Simulation summary

Crystal	Space group	Case	Theory	Remark	Result
ruthenium metal	#225	slip by 1/2[1-10] on the (111) plane	r2SCAN	not checked against measurements; the true top may lie between two points	unstable stacking fault energy γ_usf with in-plane relaxation also allowed 545 mJ/m²; fractional slip displacement at the energy maximum, with lateral as well as normal relaxation 0.77
amorphous Si3N4, surface groups: 4.3 NH2/nm² + 4.3 NH/nm²	-	reaction N-H* + Hf(NMe2)4 → N-Hf(NMe2)3* + HNMe2 (Hf(NMe2)4 = tetrakis(dimethylamido)hafnium) at a full inhibitor layer of butylamine (bound by BuNH2 → C4H11N*; 1.7 per nm²), cell footprint 1.16 nm², gas pressure set to 10 Pa	transition-state theory on r²SCAN+rVV10	not checked against measurements; its edge-sharing tetrahedra may be unusually reactive; one patch of a glass that a learned potential made; the reference layer relaxed to a lower form; the slab has a lower form; with estimated vibrations	kB T² d ln k/dT for the reaction from the adsorbed state at 250 °C 0.40 eV; log10 A (s⁻¹), reaction from the adsorbed state, 250 °C 13.1; common logarithm of the forward reaction rate coefficient (per second, from the adsorbed state) at 250 °C 9.2; log10 of the back-reaction rate constant in s⁻¹ at 250 °C 7.2; log10 of the reactive sticking coefficient at 250 °C -3.6
Ni adatom on Ni/Si-terminated fluorite NiSi2(331)	-	non-reconstructed surface, lowest-γ termination	RPBE	the same calculation in r2SCAN missed its lab check on pure metals' adatoms; which defect holds an off-stoichiometry is unsure; a lower path may exist; this ideal face wouldn't be stable in equilibrium	activation energy Q for [-110] diffusion, formation plus migration, at exact stoichiometry and 300 °C 2.17 eV; total activation energy of diffusion (E_form + E_mig), direction perpendicular to [-110], stoichiometric crystal at 300 °C 2.91 eV
reaction MoH2(cyclo[C(CH2CH2)CHCHCHCH])(EtCp)* → MoH2(EtCp)* + cyclo[C(CH2CH2)CHCHCHCH]* on Mo(110)	-	-	rev-vdW-DF2	this method puts whole depositions too far uphill	ΔE of reaction with adsorbates at infinite separation -0.46 eV
alpha-gallium(III) nitride	-	As incorporated on the Ga sublattice, 1×10²⁰ cm⁻³ of defects in the +2 charge state, neglecting phonon-carrier scattering	r²SCAN + T-matrix and Boltzmann transport	this method missed its lab check on dopants that give free carriers; the defect's scattering is probably a little low	300 K lattice thermal conductivity k⊥c 179 W m-1 K-1; phonon thermal conductivity parallel to the c-axis at room temperature 173 W m-1 K-1
monoclinic zirconium dioxide	-	vacancy-assisted diffusion of substitutional F on O sites, path: the lowest for long-range travel within one plane, charge +3	r2SCAN	the pair may not be bound; a rival form or path lies close; not checked against measurements	lowest principal component of the activation elastic dipole tensor, transition state minus the orientation average of the ground state (positive if the crystal expands) -8.3 eV; middle eigenvalue of ΔP = P_saddle − ⟨P_ground state⟩, with ⟨ ⟩ the average over orientations (positive for lattice expansion) -1.8 eV; highest principal value of the activation elastic dipole tensor (saddle point minus orientation-averaged ground state, positive for expansion) 1.6 eV
Ni3Al	Pm-3m	interstitial H, most stable site, H next to 6 Ni	r2SCAN	run without spin, though r2SCAN would give the crystal moments	H vibrational energy ħω (lowest of three modes, frozen host lattice) 108 meV; H vibrational energy ħω (middle of three modes, frozen host lattice) 108 meV; highest vibrational mode energy ħω of H (host atoms fixed) 108 meV
the second transition state in the aqueous cleavage of the Si-Si bond of SiH2(OH)-SiH2BH3⁻ (a cluster model of boron-doped silicon) by F⁻	-	3 further explicit waters, etchant at 1 mol/L, associative path; at this point: Si-Si breaks and 2 H transfers	ωB97M-V/SMD//B3LYP-D4	continuum solvation is poor at so high a charge	bond order (Wiberg) of the Si–Si linkage to the departing fragment 0.09; partial charge on the central Si from IAO population analysis 1.42 e; net atomic charge of the leaving Si from IAO population analysis -0.18 e
gas-phase reaction SiI3CH2CHCH2 → SiI2CHCHCH2 + HI	-	-	RPBE//PBE0-D3(BJ)	the same calculation in ωB97M-V missed its lab check on main-group barriers	activation enthalpy at 298 K (one step) 239.0 kJ/mol
wurtzite AlN with B on 4.17% of the cation sites	-	(0001) film at -1% biaxial strain, one quasi-random Al46B2N48 cell, uniform polarization reversal through the layered hexagonal structure	r²SCAN+rVV10	this method missed its lab check; real films switch at far lower fields	intrinsic coercive field for forward switching, from the steepest slope of the energy path 42.0 MV/cm; intrinsic switching field from the maximum slope of the energy path, backward 42.0 MV/cm
diamond cubic Si	Fd-3m	interstitial Cu, charge +1, no free-carrier scattering, 1e20 defects/cm³	r²SCAN + T-matrix and Boltzmann transport	this method missed its lab check on dopants that give free carriers; rough, as an atom is too loosely held to be harmonic	mean defect-induced phonon scattering rate at 1 THz 0.33 ns⁻¹; mean defect-induced phonon scattering rate at 1.5 THz 7.9 ns⁻¹; mean defect-induced phonon scattering rate at 2 THz 510 ns⁻¹; mean defect-induced phonon scattering rate at 3 THz 18 ns⁻¹; mean defect-induced phonon scattering rate at 4 THz 56 ns⁻¹; mean defect-induced phonon scattering rate at 6 THz 73 ns⁻¹
Nb3Ir	Pm-3n	r2SCAN structure	r²SCAN + spin-orbit coupling	-	specific Sharvin conductance, (001) plane 0.494 ×10¹⁵ S/m²; specific Sharvin conductance, (110) plane 0.505 ×10¹⁵ S/m²; specific Sharvin conductance, (111) plane 0.525 ×10¹⁵ S/m²
methylated amorphous SiO2 (a model of SiOCH), with 2.8 Si-CH3 and 1.4 OH per nm², carrying the product of O-H* + Ru(C6H6)(chd) → O-Ru(C6H6)(chd·H)*	-	reaction Ru(C6H6)(chd·H)* + H2 → RuH(C6H6)* + chd·H2, cell footprint 1.45 nm²	HSE06-D3(BJ)//r²SCAN+rVV10	not checked against measurements; a lower path may exist; an unconfirmed saddle; one patch of a glass that a learned potential made; the saddle may be that of another motion; the slab may have a lower form	ETS − EIS, with the adsorbed state as initial state (IS) 1.48 eV; transition-state energy relative to the separated reactants 1.39 eV
molybdenum disilicide	#139	B randomly substituted for Si, c = 3.2/100 per lattice site, or 5% relative to Si sites only, static ions, directional average	PBEsol + Kubo-Greenwood	not checked against measurements; over 15% unsure, as the sampled cells differ; the extrapolation to zero broadening is over 20% unsure; the cells have too few levels near the Fermi level for a sure extrapolation; may be somewhat high, as the method gives the perfect crystal a resistivity too; the host has few or slow carriers, so it may be off severalfold	residual electrical resistivity 19.0 μΩ·cm; ratio of residual resistivity ρ0 to defect content 6.0 μΩ cm per % of sites
an isolated pair of neutral V and Bi atoms	-	lowest electronic state found, head-on collision, by centre-of-mass energy	scalar-relativistic CCSD(T)	not checked against measurements; lacks spin-orbit coupling, which matters here; less sure, as one determinant describes the pair poorly	internuclear separation at closest approach for E = 30 eV 1.469 Å
the reaction CCHCHCHCC* → CCHCHCHC* + C* on Rh(111)	-	-	harmonic transition-state theory on r²SCAN+rVV10//rev-vdW-DF2	the same calculation in rev-vdW-DF2 missed its lab check on barriers; the slab's lower magnetic state isn't used	log₁₀ of the forward rate constant kf (s⁻¹) at 200 °C 4.9; log₁₀ of the forward rate constant kf (s⁻¹) at 300 °C 6.3; log₁₀ of the forward rate constant kf (s⁻¹) at 400 °C 7.3; log₁₀(k_−1/s⁻¹), reverse step, per site with θ = 1 for each reacting adsorbate, T = 300 °C 0.2